Relaxed structures from a DFT study of an O vacancy near the interface of orthorhombic Hf0.5Zr0.5O2(100) on amorphous Al2O3

They can include metastable forms and reference structures, such as a clean host or a free molecule. Learned potentials proposed many of the starting structures, and made any amorphous part.

A periodic cell (Al108Hf50O361Zr50, charge +2), relaxed in HSE06:
569
Lattice="11.3553 11.343 0 -11.2586 11.343 0 0 0 24.4208" pbc="T T T"
O -7.693 8.185 0.113
O 3.603 8.187 0.102
O -3.782 8.667 0.105
O 7.516 8.699 0.079
O -6.827 10.781 0.088
O 4.482 10.772 0.062
O -5.041 12.948 0.102
O 6.233 12.944 0.096
O -4.144 15.318 0.083
O 7.146 15.314 0.07
O 1.387 3.4 0.164
O -2.68 6.095 0.179
O 1.442 14.743 0.207
O -6.549 15.845 0.219
O 4.731 15.841 0.227
O -2.64 17.466 0.172
O -1.227 10.048 0.421
O 10.055 10.094 0.37
O -0.17 6.444 0.505
O -9.506 10.999 0.515
O 1.815 10.996 0.492
O -2.318 13.531 0.455
O 8.982 13.517 0.458
O -0.138 17.825 0.52
Zr 6.4 11.119 0.943
Zr 4.146 6.391 1.047
Zr -4.908 11.123 0.953
Zr -9.347 12.99 1.134
Zr 1.95 12.975 1.149
Zr 4.188 17.735 1.058
Zr -2.446 4.245 1.157
Zr -0.207 8.286 1.236
Zr -2.397 15.616 1.167
Zr -0.167 19.687 1.23
Hf 1.081 5.061 1.418
Hf 1.112 16.429 1.439
Hf -3.76 7.206 1.505
Hf -8.067 9.741 1.461
Hf 3.241 9.739 1.455
Hf 9.908 11.971 1.543
Hf -5.717 14.394 1.463
Hf 5.579 14.395 1.465
Hf -3.716 18.578 1.495
Hf -1.405 11.956 1.56
O -7.48 13.178 1.799
O 3.817 13.172 1.797
O 8.147 10.969 1.948
O -3.162 10.963 1.959
O -0.659 4.047 2.07
O 1.531 8.628 2.072
O -0.617 15.395 2.081
O 1.582 19.958 2.071
O -5.387 6.183 2.236
O 5.926 6.197 2.235
O -1.859 7.926 2.423
O 5.075 10.231 2.445
O -1.817 19.284 2.411
O 0.411 1.152 2.485
O 2.797 5.654 2.52
O -6.228 10.23 2.463
O 0.455 12.492 2.488
O 2.842 16.998 2.529
O -3.95 14.769 2.573
O 7.349 14.762 2.564
O -7.453 8.014 2.732
O 3.851 8.015 2.728
O -5.207 12.575 2.714
O 6.093 12.571 2.704
O 1.626 3.411 2.789
O -2.945 5.673 2.8
O 1.663 14.759 2.807
O -2.897 17.034 2.796
O -0.775 10.321 2.895
O -0.704 21.641 2.853
O 0.377 6.437 3.079
O -4.212 8.553 3.094
O 7.094 8.57 3.088
O -8.661 10.964 3.111
O 2.638 10.97 3.101
O 0.427 17.762 3.101
O -1.87 13.134 3.198
O 9.44 13.133 3.195
O -6.375 15.308 3.213
O 4.923 15.3 3.217
Zr -2.524 9.656 3.714
Zr 8.796 9.664 3.699
Zr -6.912 11.985 3.726
Zr 4.39 11.985 3.721
Zr -0.16 2.897 3.776
Zr 2.113 7.436 3.784
Zr -0.115 14.239 3.787
Zr 2.163 18.779 3.788
Zr -4.721 5.134 3.865
Zr -4.668 16.48 3.861
Hf 3.077 4.093 4.115
Hf -1.423 6.376 4.076
Hf -5.979 8.656 4.087
Hf 5.327 8.654 4.082
Hf -10.505 10.906 4.092
Hf 0.8 10.899 4.106
Hf -3.7 13.197 4.083
Hf 7.604 13.194 4.071
Hf 3.119 15.437 4.121
Hf -1.375 17.719 4.079
O -3.563 11.13 4.637
O 7.735 11.127 4.62
O -8.059 13.377 4.632
O 3.242 13.376 4.636
O 1.007 20.215 4.648
O -1.28 4.35 4.664
O -5.848 6.627 4.708
O 5.463 6.627 4.71
O 0.964 8.87 4.657
O -1.236 15.692 4.676
O 0.16 1.29 5.12
O 2.423 5.835 5.122
O -2.081 8.108 5.09
O -6.605 10.399 5.117
O 4.699 10.395 5.101
O 0.205 12.631 5.128
O 2.467 17.18 5.129
O -2.035 19.454 5.081
O -4.312 14.888 5.191
O 6.992 14.884 5.18
O 1.328 3.552 5.412
O -3.201 5.836 5.381
O -7.741 8.131 5.381
O 3.567 8.127 5.384
O 10.387 10.378 5.429
O -5.437 12.646 5.385
O 5.863 12.646 5.374
O 1.37 14.895 5.424
O -3.15 17.178 5.385
O -0.91 10.371 5.465
O -0.163 6.582 5.805
O -4.662 8.872 5.795
O 6.64 8.867 5.79
O -9.202 11.102 5.824
O 2.108 11.102 5.828
O -2.397 13.384 5.828
O 8.908 13.386 5.812
O -6.899 15.652 5.845
O 4.407 15.656 5.843
O -0.121 17.928 5.81
Zr -2.55 4.09 6.406
Zr 4.237 6.368 6.408
Zr -0.29 8.631 6.409
Zr -4.787 10.904 6.394
Zr 6.518 10.905 6.378
Zr -9.294 13.134 6.403
Zr 2.009 13.133 6.405
Zr -2.501 15.43 6.416
Zr 4.282 17.714 6.408
Zr -0.238 19.984 6.39
Hf 0.972 5.148 6.721
Hf -3.538 7.426 6.714
Hf -8.038 9.707 6.737
Hf 3.262 9.702 6.74
Hf -1.274 11.961 6.732
Hf 10.039 11.97 6.711
Hf 5.551 14.225 6.739
Hf 1.016 16.496 6.73
Hf -3.494 18.771 6.705
Hf -5.755 14.223 6.75
O -0.719 4.002 7.305
O -5.224 6.279 7.261
O 6.086 6.279 7.269
O 1.539 8.602 7.317
O -2.986 10.839 7.33
O 8.326 10.84 7.299
O -7.468 13.076 7.312
O 3.834 13.083 7.314
O -0.674 15.347 7.331
O 1.591 19.945 7.298
O 0.466 1.123 7.727
O 2.74 5.672 7.713
O 0.511 12.463 7.741
O 7.319 14.762 7.746
O 2.787 17.019 7.713
O -1.776 7.959 7.764
O -6.248 10.213 7.794
O 5.055 10.212 7.773
O -3.985 14.76 7.766
O -1.725 19.305 7.755
O -2.85 5.68 7.988
O -7.402 7.966 8.003
O 3.903 7.959 8.008
O 6.2 12.502 8.034
O -2.803 17.02 7.998
O -0.596 21.555 8.02
O 1.618 3.399 8.059
O -0.653 10.206 8.052
O -5.105 12.503 8.051
O 1.672 14.735 8.063
O 7.189 8.538 8.442
O 0.441 17.658 8.45
O 0.395 6.309 8.45
O -4.129 8.524 8.457
O -8.602 10.823 8.495
O 2.7 10.829 8.497
O -1.837 13.128 8.495
O 9.468 13.122 8.474
O -6.336 15.331 8.503
O 4.968 15.329 8.497
Zr -0.189 2.87 9.045
Zr -4.667 5.161 9.011
Zr 2.131 7.379 9.005
Zr -6.855 11.921 9.049
Zr 4.452 11.931 9.035
Zr -4.612 16.493 9.021
Zr 2.178 18.742 8.997
Zr -2.448 9.708 9.088
Zr 8.873 9.725 9.054
Zr -0.125 14.198 9.055
Hf -10.467 10.83 9.289
Hf 0.837 10.823 9.306
Hf -1.372 17.763 9.337
Hf 3.113 3.993 9.367
Hf -1.412 6.383 9.352
Hf -5.912 8.563 9.407
Hf 5.411 8.569 9.383
Hf -3.635 13.191 9.427
Hf 7.667 13.202 9.403
Hf 3.169 15.338 9.366
O -5.929 6.524 9.84
O 5.409 6.537 9.841
O -8.042 13.307 9.949
O 1.001 20.172 9.919
O -1.221 4.366 9.995
O 0.99 8.823 9.959
O -3.563 11.175 9.999
O 7.734 11.166 9.955
O 3.296 13.316 9.978
O -1.079 15.748 10.058
O 2.495 17.072 10.241
O 0.217 1.204 10.301
O 2.476 5.727 10.255
O 0.273 12.533 10.325
O 7.123 14.942 10.316
O -1.983 8.108 10.419
O -4.168 14.938 10.359
O -1.964 19.483 10.412
O -3.222 5.882 10.55
O -6.548 10.325 10.513
O 4.761 10.328 10.468
O -0.978 10.423 10.639
O 10.327 10.454 10.62
O -3.141 17.214 10.56
O 1.338 3.485 10.729
O -7.78 8.048 10.664
O 3.55 8.049 10.666
O -5.494 12.694 10.729
O 5.809 12.694 10.725
O 1.397 14.8 10.709
O -4.508 8.892 11.01
O 6.772 8.867 11.018
O -0.134 18.019 11.14
O -0.138 6.616 11.176
O -9.185 10.924 11.198
O 2.136 10.947 11.194
O -2.311 13.382 11.175
O 8.953 13.363 11.161
O -6.867 15.573 11.241
O 4.408 15.564 11.272
Zr -9.372 12.902 11.532
Zr 4.13 6.262 11.631
Zr 1.954 12.933 11.56
Zr -0.191 20.126 11.638
Zr -2.67 4.15 11.652
Zr -0.236 8.741 11.651
Zr -4.778 10.849 11.702
Zr 6.552 10.864 11.66
Zr -2.567 15.484 11.67
Zr 4.133 17.608 11.65
Hf 0.829 16.441 11.755
Hf 0.859 5.073 11.892
Hf -3.438 7.399 11.959
Hf 3.382 9.561 12.023
Hf -3.367 18.744 11.955
Hf -7.919 9.526 12.112
Hf -1.212 11.947 12.182
Hf 10.072 11.968 12.17
Hf -5.909 14.065 12.243
O -5.413 6.827 12.336
Hf 5.336 14.046 12.268
O 5.946 6.736 12.363
O -0.821 4.168 12.648
O -2.85 10.674 12.719
O 8.457 10.663 12.692
O -0.679 15.474 12.703
O 2.4 5.967 12.766
O -7.839 13.333 12.764
O 2.346 17.176 12.761
O 1.543 19.861 12.79
O 0.389 1.668 12.931
O 1.526 8.529 12.857
O 3.469 13.235 12.868
O 7.121 14.729 12.949
O 0.472 12.965 12.952
O -4.122 14.711 12.98
O -2.991 5.689 13.104
O -1.635 8.056 13.113
O 5.215 9.854 13.079
O -0.159 10.335 13.098
O -2.882 17.027 13.117
O -1.572 19.418 13.135
O -0.138 21.701 13.114
O -6.109 9.759 13.192
O -5.153 12.236 13.219
O 6.214 12.245 13.2
O -7.513 7.654 13.41
O 3.891 7.755 13.447
O -3.925 8.222 13.836
O 7.375 8.246 13.83
O -1.89 2.009 13.888
Al -0.343 3.015 13.936
O 1.38 3.911 13.927
Al 5.682 7.626 13.926
Al -5.696 7.778 13.891
O -8.433 10.425 13.897
O 2.906 10.454 13.892
O -1.778 13.321 13.909
Al -0.225 14.307 14.006
Al 2.203 7.196 14.122
Al -2.64 9.474 14.068
Al 8.706 9.48 14.054
Al 2.143 18.46 14.064
Al 2.89 2.906 14.191
Al 1.242 9.887 14.171
O -6.826 15.116 14.164
Al 1.254 21.242 14.19
Al 7.931 14.059 14.343
O 1.525 14.967 14.278
O 4.485 15.014 14.266
Al -3.293 14.047 14.365
Al 3.03 14.004 14.441
O 0.374 17.68 14.525
O 0.388 6.478 14.577
Al -3.655 5.714 14.739
Al -1.161 7.305 14.719
Al 4.363 9.84 14.673
O -5.407 6.047 14.783
O 5.979 6.021 14.837
Al -4.841 11.647 14.841
Al 6.516 11.63 14.797
Al -3.515 17.018 14.76
Al -1.057 18.68 14.752
Al -7.084 9.943 15.003
Al 4.505 5.12 15.246
O 7.828 10.527 15.244
Al 4.509 16.469 15.223
O -3.531 10.501 15.262
O 1.633 19.762 15.29
O -3.247 4.112 15.415
Al 0.98 4.987 15.422
O 2.819 5.828 15.386
O 1.917 8.549 15.389
O -1.266 8.988 15.375
O 2.823 17.171 15.381
O -1.214 20.383 15.411
O -6.053 8.501 15.496
O 5.232 8.474 15.487
O -4.18 13.101 15.494
O 7.024 13.118 15.489
O -8.918 13.445 15.547
O -3.134 15.435 15.458
Al 1.035 16.273 15.466
O -0.511 3.912 15.579
O 0.719 10.896 15.599
O -10.524 10.973 15.627
O -2.404 6.557 15.729
O 5.1 11.111 15.692
O -0.467 15.211 15.655
O -2.335 17.943 15.739
O -6.229 11.314 15.804
O 2.771 13.072 15.852
O -8.059 9.94 16.522
Al -9.592 12.238 16.498
Al -1.956 3.986 16.641
Al -0.331 9.882 16.57
Al 1.816 11.879 16.565
Al -0.222 21.303 16.581
Al -1.872 15.288 16.723
Al 8.256 10.276 16.934
Al 2.27 19.986 16.943
O 4.466 4.9 16.998
Al -5.211 8.131 17.009
Al 6.141 8.084 16.977
Al -3.119 10.266 16.956
O 4.48 16.214 16.984
Al 2.277 8.828 17.116
O 2.932 10.534 17.142
O 1.199 5.239 17.226
Al -3.866 13.302 17.186
Al 7.38 13.322 17.174
O -2.23 2.309 17.261
O -3.463 8.595 17.328
O 7.84 8.62 17.316
O 1.24 16.566 17.268
O -4.679 6.442 17.434
O -1.503 10.854 17.398
Al 4.652 10.904 17.395
O 9.829 10.899 17.441
O -2.105 13.613 17.371
O -4.589 17.777 17.439
Al 2.943 5.727 17.469
Al -6.965 11.003 17.49
Al 2.987 17.029 17.502
O 0.478 1.399 17.733
Al -2.774 6.851 17.673
O -3.961 11.613 17.742
O 7.312 11.588 17.703
Al -2.679 18.216 17.655
O 3.12 7.458 17.793
O 0.668 9.163 17.848
O 3.158 18.748 17.784
O 0.785 20.531 17.81
O 5.301 9.332 17.91
O -5.948 9.436 17.941
O -8.469 11.975 17.852
O 0.71 12.403 17.891
O 6.494 14.549 17.88
O -4.755 14.551 17.855
Al -5.286 16.171 17.928
Al 5.984 16.181 17.92
O -2.344 5.055 17.985
O -2.253 16.429 18.006
Al -1.178 1.205 18.191
O -0.925 18.535 18.228
O -0.998 7.119 18.267
Al -1.136 12.403 18.295
Al 0.211 5.826 18.581
Al 0.267 17.252 18.583
O 5.061 11.783 18.831
O -6.209 11.68 19.007
Al -9.625 12.433 19.158
O 3.129 5.359 19.303
Al 0.002 8.284 19.323
O 3.16 16.731 19.333
Al 0.092 19.719 19.303
Al -4.421 11.484 19.431
Al 6.96 11.469 19.442
O 1.207 6.97 19.471
O 1.265 18.387 19.479
Al 4.963 9.136 19.626
Al -6.288 9.226 19.631
Al 1.309 12.56 19.56
O 1.677 2.848 19.74
O -3.338 6.781 19.729
O -5.328 16.242 19.692
O 5.888 16.265 19.687
O -3.272 18.16 19.727
O -1.126 2.089 19.767
O -0.471 4.708 19.755
Al 3.032 7.204 19.803
O -0.83 13.47 19.784
O -0.42 16.191 19.804
Al 3.105 18.619 19.774
O 4.995 7.423 19.876
O -6.305 7.49 19.876
O 3.204 9.147 19.863
O -8.068 9.223 19.859
O -2.328 11.598 19.869
O 1.699 14.281 19.857
Al -2.278 5.12 19.952
O -10.798 11.191 19.956
O 8.778 11.506 20.012
Al -2.229 16.528 19.967
O -1.437 20.258 20.134
Al 3.062 3.883 20.242
O -1.517 8.876 20.151
O 2.775 11.835 20.214
O -3.206 3.684 20.308
O 6.307 10.075 20.296
O 0.457 11.172 20.257
O 6.821 12.968 20.343
O 4.466 14.181 20.348
O -3.048 15.022 20.295
Al 3.123 15.289 20.297
Al 0.075 3.184 20.403
Al -5.011 6.445 20.351
Al 6.325 6.434 20.362
O -4.863 10.056 20.359
Al 4.446 12.429 20.35
O -4.36 12.965 20.363
O -6.786 14.182 20.354
O -8.529 11.899 20.508
Al -6.863 12.43 20.452
Al -4.929 14.693 20.517
Al 0.124 14.735 20.522
Al 6.309 14.717 20.505
Al -2.563 13.328 20.617
Al 8.627 13.313 20.631
Al 2.026 10.196 20.728
Al -1.133 10.527 20.736
Al 10.233 10.606 20.653
Al -9.259 10.251 20.75
O 0.8 8.881 20.965
O 0.859 20.308 20.975
Al -2.424 7.659 21.171
Al -2.362 19.064 21.162
O -1.993 5.96 21.568
O -1.973 17.35 21.596
O 3.015 7.171 21.811
O 3.069 18.549 21.813
O 2.51 4.291 21.933
O 4.959 11.644 21.886
O -3.577 8.698 22.043
O 7.696 8.747 21.995
O -6.278 11.651 21.955
O 2.574 15.696 21.979
O 0.203 2.757 22.114
O -4.906 6.253 22.088
Al -5.004 10.318 22.118
Al 6.267 10.319 22.076
O -4.845 17.603 22.096
O 0.279 14.177 22.178
O -4.943 14.859 22.308
O 6.284 14.857 22.306
O 0.461 6.324 22.447
Al 0.256 8.076 22.422
O -8.538 10.115 22.422
O 2.754 10.131 22.38
O 10.27 10.594 22.404
O -2.462 13.394 22.385
O 8.775 13.401 22.392
O 0.494 17.723 22.448
Al 0.292 19.482 22.407
O -6.02 8.905 22.542
O 5.258 8.9 22.512
O -1.12 10.525 22.468
Al 2.123 5.889 22.656
Al 2.16 17.3 22.674
Al -7.722 8.578 22.81
Al 3.556 8.571 22.799
Al 1.776 2.981 22.914
O -1.455 7.948 22.906
O -1.427 19.365 22.877
Al 1.864 14.384 22.965
Al -4.736 7.783 23.114
Al 6.566 7.806 23.103
Al -7.63 11.493 23.115
Al 3.667 11.497 23.11
Al -1.257 5.978 23.299
O 2.762 12.96 23.349
Al -1.218 17.361 23.315
Al -1.136 2.466 23.409
Al -2.489 9.557 23.438
Al 8.812 9.614 23.392
O -3.903 10.863 23.407
O 7.376 10.888 23.357
O -8.538 12.952 23.39
Al -1.061 13.827 23.448
Al 7.361 13.837 23.431
Al -5.183 16.326 23.422
Al 6.093 16.323 23.419
Al -3.883 13.832 23.45
O -1.286 4.21 23.784
O 0.803 8.933 23.821
Al 0.214 10.66 23.841
O -1.233 15.582 23.8
O 0.834 20.298 23.831
Al 0.272 22.037 23.817
O -0.182 1.109 24.235
O -0.141 12.426 24.238
O -5.394 6.689 24.342
O 5.918 6.711 24.34
O 2.428 5.83 24.379
O 2.451 17.194 24.395
